When LiGaO2 (lithium gallate) in P41212, No. 92 is calculated with PBE, the mean electron mass is 0.41 m_e. We ran PBE on a neutral missing N atom (next to 3 Si and 1 Zn) in ZnSiN2 (zinc silicon nitride) in P3m1, No. 156 (36-atom cell, chemical potentials of the pure elements) and found that its defect formation energy is 4.38 eV. We ran PET-OMat-S (machine-learned potential) on ordered In0.75Ga0.25As in P-43m, No. 215 and found that its volume is 28.1 Å³/atom. We ran PBE on the (100) face of NiPdGe2 in Pmn21, No. 31 (7.1 Å thick film) and found that its mean distance to the nearest neighbour is 2.390 Å, its distance between the film's outermost nuclei is 5.174 Å and its shortest distance between two atoms is 2.310 Å. When the (110) surface of Ti2AuCu in P4mm (4.5 Å film) is calculated with r²SCAN, the work function is 4.35 eV. When a Sc-on-Y substitution in YPtSb (yttrium platinum antimonide) in F-43m, No. 216 (substituted fraction x = 1/8) is calculated with PBE, the substitution energy is 0.24 eV. When the (110) face of ordered K0.5Na0.5H in P4/mmm, No. 123 (15.4 Å thick film) is calculated with HSE06, the electron affinity is 0.63 eV. We ran RPBE on a free-standing 2D crystal of W3S4Se2 in Cm, No. 8 (number of layers: 2) (remark: doubtful) and found that its ionization energy is 5.58 eV. When LuCoMnSi2 in I-4m2 is calculated with PET-OMat-S (machine-learned potential), the volume is 14.8 Å³/atom. When a Ga-on-Sn substitution (next to 3 Ge and 1 Si) in Sn2SiGe3 in P3m1, No. 156 (substituted fraction x = 1/8) is calculated with rev-vdW-DF2 (remark: doubtful: it includes the strain energy of another functional's geometry), the substitution energy is -0.21 eV. When the (101) face of Pb2Rh in I4/mcm, No. 140 (11.2 Å thick film) is calculated with r²SCAN, the work function is 4.03 eV. Experimentally, NiSi (Pnma) has a formation enthalpy of -85.3 kJ/mol, or -0.442 eV/atom (298 K). We ran PBE+D2 on MnP-type NiSi in Pnma (remark: doubtful: it includes the strain energy of another functional's geometry) and found that its energy of formation is -0.51 eV/atom. We ran revPBE+D3(BJ) on a free-standing 2D crystal of ordered InSe0.5S0.5 in P-3m1, No. 164 (number of layers: 2) and found that its ionization energy is 5.89 eV. When a Pb-on-Sn substitution in BaSnF4 (barium tetrafluorostannate) in P4/nmm, No. 129 (substituted fraction x = 1/4) is calculated with rev-vdW-DF2, the calculated widest gap near the Fermi level is 3.363 eV and the calculated gap between filled and empty levels is 3.363 eV. When a free-standing 2D crystal of TaSe2 (tantalum diselenide) in P63/mmc, No. 194 (number of layers: 3) is calculated with r²SCAN, the density of states within about 0.2 eV of the Fermi level is 0.769 states/eV per atom. We ran PET-OMAD-S (machine-learned potential) on ordered CsZn0.5Cd0.5Cl1.5Br1.5 in P3m1, No. 156 and found that its shear modulus (Hill average) is 5.03 GPa, its Young's modulus (Hill average) is 13.44 GPa, its highest zone-centre vibration of the computed cell is 244.8 cm⁻¹ and its energy of mixing from Cs2Cd2Cl3Br3 and Cs2Zn2Cl3Br3 in the P-6m2 structure is 3.240 meV/atom. When the (10-10) face of C14 Cr2Hf (4.3 Å thick film) is calculated with r²SCAN, the calculated band gap is 0.00 eV. When SnZrGeSiO8 in Imm2, No. 44 is calculated with MACE-MPA-0 (machine-learned potential), the volume is 10.9 Å³/atom. We ran r²SCAN on neutral Ge on the Si site (next to 4 C) in Ge2SiC in P3m1, No. 156 (32 atoms per supercell) and found that its density of states within about 0.4 eV of the Fermi level is 0.116 states/eV per atom. When the (11-20) face of ordered Hf0.5Zr0.5N in P-6m2, No. 187 (4.8 Å thick film) is calculated with r²SCAN (remark: doubtful: it includes the strain energy of another functional's geometry), the surface energy is 2.63 J/m2. We ran PET-OMat-S (machine-learned potential) on the (11-20) face of AlScP2 in P3m1, No. 156 (4.0 Å thick film) and found that its surface energy is 0.68 J/m2. We ran PBE on a neutral Sn vacancy (site 2 of 2) in MgZnSn2O6 in R3 (40-atom cell) and found that its mean outward shift of the defect site's first shell of neighbours is 0.237 Å and its largest shift of a host atom is 0.327 Å. We ran PBEsol on a neutral missing Sn atom (site 1 of 3) in Sn6CuAu5 in P-3m1, No. 164 (36-atom cell, chemical potentials of the pure elements) (remark: doubtful) and found that its defect formation energy is 1.44 eV. When the (010) surface of Si3GeC2 in Cc (10.1 Å film) is calculated with PBEsol, the work function is 4.83 eV.